DFT results

At the HSE06 level, NbScSr2O6 in Fm-3m, #225 shows an electron effective mass of 0.59 m₀. According to MACE-MPA-0 (machine-learned potential), Ta6As5P in P-62m, #189 has a Hill shear modulus of 118.5 GPa, a Hill Young's modulus EH of 301.1 GPa, a stiffness matrix element C11 of 329.3 GPa, a stiffness matrix element C12 of 147.9 GPa, a stiffness matrix element C13 of 154.6 GPa and a stiffness matrix element C33 of 403.7 GPa. According to r²SCAN, Mg4AuCu3 in P4/mmm has an electrical resistivity at 300 K of 5 micro-ohm cm. According to PET-MAD-S 1.6 (machine-learned potential), LaNaTe2 in R3m, #160 has a V/N of 36 Å^3/atom. At the mTASK level, GaIrTiMg in F-43m, #216 (+2% uniaxial strain along [111], other dimensions held) shows a calculated E_gap of 1.4 eV. At the GW (G₀W₀@r²SCAN) level, AlInO2 in Cm, #8 shows a calculated direct gap Eg,dir of 1.625 eV. At the HSE06 level, Mo2Ti3Si2C7 in R3m, #160 shows a calculated E_gap of 0.0 eV. At the Stillinger-Weber (force field) level, Zn5S4Te in R3m, #160 shows a V/N of 22 Å^3/atom. At the PET-OMAD-S (machine-learned potential) level, NaCsS in R-3m, #166 (remark: without LO-TO splitting) shows an ω_max(Γ) of 224 cm^-1. According to LDA, CaSn2Se3 in Immm (remark: without LO-TO splitting) has an ω_max(Γ) of 198 cm^-1. At the r²SCAN level, IrMn3 in Pm-3n, #223 (remark: not the ground state; without LO-TO splitting) shows an ω_max(Γ) of 373 cm^-1. At the r²SCAN level, half-Heusler FeTiTe shows a lattice parameter along the a axis of 5.845 Å, a density ρ of 7.693 g/cm3 and a mean nearest-neighbor separation of 2.531 Å. At the r²SCAN level, Fe2Sr2OSe2F2 in I4/mmm, #139 shows a V/N of 17 Å^3/atom. At the WC level, CaO2 in C2/c, #15 (+1% uniaxial strain along [010]) shows a V/N of 12 Å^3/atom. At the PET-OMat-S (machine-learned potential) level, Cu2BeBrCl3 in Cm, #8 (-2.4% biaxial strain in the (010) plane, other dimensions held) (remark: without LO-TO splitting) shows an ω_max(Γ) of 543 cm^-1. At the r²SCAN level, RuCoNbSi2 in I-4m2, #119 shows a frequency of the lowest Γ-point optical mode (negative values denote imaginary frequencies) of 95.75 cm^-1. At the PBEsol level, MoS3 in Imma, #74 shows an average DOS within approximately ±0.4 eV of the Fermi level of 0.628 states/eV per atom and a frequency of the highest optical mode at Γ in the computed cell of 462.1 cm^-1. According to optB88-vdW, SnMgO3 in P21/m, #11 (+1.5% biaxial strain in the (001) plane) has a V/N of 14 Å^3/atom. According to AM05, TaAs in I41md, #109 has a frequency of the lowest Γ-point optical mode (negative values denote imaginary frequencies) of 126.1 cm^-1. According to r²SCAN, CsRb2ReO4 in I-4 (+2.4% biaxial strain in the (001) plane) has a static dielectric constant κ of 9. At the MACE-MPA-0 (machine-learned potential) level, GeS2 in I-42d, #122 (+2.4% biaxial strain in the (110) plane) (remark: without LO-TO splitting) shows an ω_max(Γ) of 348 cm^-1. At the LDA level, Rh5Cr in Cmmm, #65 shows an average DOS within approximately ±0.2 eV of the Fermi level of 0.994 states/eV per atom, a spin polarization around the Fermi energy of 18.13 % and a max. atomic spin moment ms of 0.811 μB. According to PBEsol, W2V3Nb in P3m1, #156 has a K0 of 232 GPa. According to vdW-DF2, MgCsRbBr2Cl2 in I4mm, #107 has an electron effective mass of 0.38 m₀. At the MACE-MPA-0 (machine-learned potential) level, Cu2NiNb in P4mm, #99 (remark: doubtful: it relaxed to a cell whose proportions differ from the given one's by over 8%; without LO-TO splitting) shows an ω_max(Γ) of 226 cm^-1. According to r²SCAN, HfY2Mg3 in P4/mmm, #123 has an average DOS within approximately ±0.2 eV of the Fermi level of 0.900 states/eV per atom, an intraband plasma frequency ωp (isotropic average) of 2.276 eV, a Drude plasma frequency for light polarized in the basal plane of 2.470 eV, a ħω_p,c of 1.826 eV, a ⟨ρλ⟩ (orientational average) of 26.42 10⁻¹⁶ Ω m² and a basal-plane ρλ of 22.23 10⁻¹⁶ Ω m². According to MACE-MPA-0 (machine-learned potential), Al3In3P2As4 in P3m1, #156 has a stiffness matrix element C44 of 23.18 GPa, a VRH Poisson's ratio of 0.321, a Vickers hardness HV from an empirical formula of 4.184 GPa, a longitudinal wave speed cL in a polycrystal of 4.936 km s⁻¹, a transverse wave speed cT in a polycrystalline solid of 2.535 km s⁻¹ and a θD from elastic constants of 288.1 K. According to RS-DDH, TiHf2GeO8 in C222, #21 has a calculated direct gap Eg,dir of 5.256 eV. At the HSE12 level, PtIr2 in P-3m1 shows a calculated E_gap of 0.0 eV. According to LDA, rhombohedral Bi in R-3m (+3% uniaxial strain along [1-100]) (remark: doubtful: it relaxed to a cell whose proportions differ from the given one's by over 8%) has an average DOS within approximately ±0.2 eV of the Fermi level of 0.085 states/eV per atom, an elastic strain energy of 0.187 meV atom⁻¹ and a uniaxial stress (tension positive) of -0.083 GPa. At the r²SCAN level, SnGe in R-3m, #166 (at 2 GPa) shows a V/N of 28 Å^3/atom. According to HSE06, Cs2KRbAu2P2 in Pm has a lattice parameter along the a axis of 6.383 Å, a unit cell dimension b of 6.567 Å, a lattice parameter c of 6.677 Å, a density ρ of 5.306 g/cm3, a mean nearest-neighbor separation of 2.965 Å and an angle β between the conventional lattice vectors a and c of 108.9 deg.